| Formula | System | Functional | Interatomic distance R(Pt-F) for the bond cleaved during the reaction [Å] | Pt-F Mayer bond order (bond broken by the reaction) | Interatomic distance R(H-O) for the bond cleaved during the reaction [Å] | H-O Mayer bond order (bond broken by the reaction) | d(Pt–O) for the bond formed by the reaction [Å] | MBO(Pt–O) for the bond formed during the reaction |
|---|---|---|---|---|---|---|---|---|
| entrance-channel complex of the gas-phase Pt(OH)F$_5$ + H$_2$O → Pt(OH)$_2$F$_4$ + HF protolysis | triplet state | ωB97X-D3(BJ) | 1.97 | 0.56 | 1.06 | 0.76 | 3.05 | 0.03 |
| activated complex in the gas-phase protolytic reaction between PtF$_6$ and CH$_3$OH that yields Pt(CH$_3$O)F$_5$ and HF | on the triplet potential energy surface, elementary step 2 of 2 | ωB97X-D3(BJ) | 2.39 | 0.22 | 3.34 | 0.00 | 2.77 | 0.13 |